Simulation summary

Experiment gives HInO2 (Pmn21) a density of 6.25 g/cm³ (X-ray density). DFT (r2SCAN) gives rhombohedral HInO2 (space group R3m) a density of 5.516 g/cm³, a mean distance to the nearest neighbour of 1.430 Å, a lattice constant a of 3.325 Å, a lattice constant c of 13.95 Å and a mean distance from the In site to its 6 nearest neighbours of 2.192 Å.

DFT (r2SCAN) predicts that monoclinic Mn2ReFeB4 (space group Pm) has a density of 9.221 g/cm³, a mean distance to the nearest neighbour of 2.004 Å, a lattice constant a of 4.210 Å, a lattice constant b of 2.973 Å, a lattice constant c of 5.686 Å and a β of the conventional cell of 90.40 °.

DFT (r2SCAN) gives tetragonal Pt2CdCu (space group P4mm) a density of 15.41 g/cm³, a mean distance to the nearest neighbour of 2.702 Å, a lattice constant a of 2.836 Å, a lattice constant c of 7.583 Å and a mean distance from the Cd site to its 12 nearest neighbours of 2.818 Å.

hybrid DFT (HSE06) predicts that Cs2Sn2Br5I (space group Amm2) has a density of 4.076 g/cm³, a mean distance to the nearest neighbour of 3.054 Å, a lattice constant a of 5.897 Å, a lattice constant b of 12.07 Å, a lattice constant c of 11.79 Å and a mean distance from Br to its nearest neighbour of 2.864 Å.

hybrid DFT (HSE06) gives Cs2RbIr3S6 (space group Cm) a density of 7.073 g/cm³, a mean distance to the nearest neighbour of 2.625 Å, a lattice constant a of 6.448 Å, a lattice constant b of 11.17 Å, a lattice constant c of 7.616 Å and a β of the conventional cell of 106.4 °.

DFT (PBEsol) gives triclinic TaWNb8 (space group P-1) a density of 10.62 g/cm³, a mean distance to the nearest neighbour of 2.788 Å, a lattice constant a of 5.395 Å, a lattice constant b of 5.410 Å, a lattice constant c of 7.161 Å and a mean distance from W to its 8 nearest neighbours of 2.794 Å.

DFT (r2SCAN) predicts that rhombohedral SrAg4P2 (space group R-3m) has a density of 6.939 g/cm³, a mean distance to the nearest neighbour of 2.693 Å, a lattice constant a of 4.474 Å, a lattice constant c of 24.07 Å and a mean distance from the Ag site to its first shell of neighbours of 2.820 Å.

DFT (r2SCAN) gives rhombohedral Sc4YAl3N8 (space group R3m) a density of 4.520 g/cm³, a mean distance to the nearest neighbour of 2.177 Å, a lattice constant a of 3.111 Å, a lattice constant c of 60.73 Å and a mean distance from the Y site to its 6 nearest neighbours of 2.330 Å.

DFT (r2SCAN) predicts that rhombohedral Hg2Mg3S5 (space group R3m) has a density of 4.392 g/cm³, a mean distance to the nearest neighbour of 2.476 Å, a lattice constant a of 4.091 Å, a lattice constant c of 49.65 Å and a mean distance from the Mg site to its 4 nearest neighbours of 2.466 Å.

DFT (r2SCAN) gives cubic ScPdNi4 (space group F-43m) (+1.5% uniaxial strain along [110]) a density of 8.452 g/cm³, a mean distance to the nearest neighbour of 2.495 Å, a shortest distance from Pd to its first shell of neighbours of 2.766 Å, a longest distance from Pd to its first shell of neighbours of 2.930 Å and a mean transverse strain of -0.430 %.

DFT (r2SCAN) gives tetragonal La2Lu4CuAg (space group I4mm) a density of 8.649 g/cm³, a mean distance to the nearest neighbour of 3.144 Å, a lattice constant a of 5.001 Å, a lattice constant c of 17.64 Å, a mean distance from Cu to its 4 nearest neighbours of 2.885 Å and a mean distance from Ag to its 4 nearest neighbours of 2.943 Å.

DFT (r2SCAN) predicts that AlSb3Nb4O16 (space group P1) has a density of 5.031 g/cm³, a mean distance to the nearest neighbour of 1.892 Å, a lattice constant a of 5.327 Å, a lattice constant b of 7.553 Å and a mean distance from the Al site to its 5 nearest neighbours of 1.886 Å.

DFT (r2SCAN) predicts that tetragonal Cu2AgZn (space group P4mm) has a density of 9.265 g/cm³, a mean distance to the nearest neighbour of 2.538 Å, a lattice constant a of 2.867 Å, a lattice constant c of 6.547 Å and a mean distance from the Cu site to its first shell of neighbours of 2.669 Å.

r²SCAN+rVV10 gives monoclinic TlPbFCl2 (space group P2_1/m) a density of 6.488 g/cm³, a mean distance to the nearest neighbour of 2.573 Å, a lattice constant a of 7.712 Å, a lattice constant b of 4.331 Å, a lattice constant c of 7.954 Å and a β of the conventional cell of 104.9 °.

DFT (r2SCAN) predicts that monoclinic InAlBSb3 (space group Cm) has a density of 5.314 g/cm³, a mean distance to the nearest neighbour of 2.457 Å, a lattice constant a of 14.07 Å, a lattice constant b of 4.184 Å, a lattice constant c of 6.095 Å and a β of the conventional cell of 115.6 °.

hybrid DFT (HSE06) gives monoclinic GaB3PAs3 (space group Cm) a density of 4.925 g/cm³, a mean distance to the nearest neighbour of 2.073 Å, a lattice constant a of 11.58 Å, a lattice constant b of 3.462 Å, a lattice constant c of 6.109 Å and a β of the conventional cell of 99.77 °.

Experiment gives TiO2 (tetragonal) a density of 4.25 g/cm³ (theoretical (fully dense)). DFT (r2SCAN) gives fluorite TiO2 (space group Fm-3m) a density of 4.816 g/cm³, a mean distance to the nearest neighbour of 2.076 Å, a lattice constant a of 4.794 Å and a mean distance from the Ti site to its 8 nearest neighbours of 2.076 Å.

DFT (r2SCAN) gives orthorhombic ZnHg2SSe2 (space group Cmc2_1) a density of 7.046 g/cm³, a mean distance to the nearest neighbour of 2.457 Å, a lattice constant a of 12.60 Å, a lattice constant b of 7.229 Å, a lattice constant c of 6.798 Å and a mean distance from the Zn site to its 4 nearest neighbours of 2.401 Å.

DFT (r2SCAN) gives monoclinic Y3Ga2InN6 (space group C2/m) a density of 6.508 g/cm³, a mean distance to the nearest neighbour of 2.190 Å, a lattice constant a of 10.40 Å, a lattice constant b of 4.768 Å, a lattice constant c of 6.530 Å and a β of the conventional cell of 107.5 °.

When unstrained MgO (periclase, Fm-3m) is measured, the density is 3.6 g/cm³ (specific gravity). DFT (r2SCAN) gives MgO (+1.2% biaxial strain in the (110) plane) a density of 3.557 g/cm³, a mean distance to the nearest neighbour of 2.106 Å, a shortest distance from Mg to its first shell of neighbours of 2.106 Å, a longest distance from Mg to its first shell of neighbours of 2.123 Å and a strain normal to the (110) plane of -0.435 %.

DFT (r2SCAN) gives monoclinic MgZn5TeSSe4 (space group Cm) a density of 4.822 g/cm³, a mean distance to the nearest neighbour of 2.445 Å, a lattice constant a of 21.11 Å, a lattice constant b of 4.043 Å, a lattice constant c of 6.672 Å and a β of the conventional cell of 90.24 °.

DFT (PBEsol) gives Hf3Nb5Ru4 (space group I4/mmm) a density of 11.51 g/cm³, a mean distance to the nearest neighbour of 2.771 Å, a lattice constant a of 4.491 Å, a lattice constant c of 20.08 Å, a mean distance from Hf to its 8 nearest neighbours of 2.862 Å and a mean distance from Nb to its 8 nearest neighbours of 2.815 Å.

DFT (PBEsol) gives hexagonal Y2PtPdP2 (space group P-6m2) a density of 8.135 g/cm³, a mean distance to the nearest neighbour of 2.585 Å, a lattice constant a of 4.091 Å, a lattice constant c of 7.623 Å and a mean distance from the Y site to its 12 nearest neighbours of 3.035 Å.

DFT (r2SCAN) gives tetragonal LiCuHgSnS4 (space group I-4) a density of 4.878 g/cm³, a mean distance to the nearest neighbour of 2.366 Å, a lattice constant a of 5.658 Å, a lattice constant c of 11.02 Å and a mean distance from the Li site to its 4 nearest neighbours of 2.427 Å.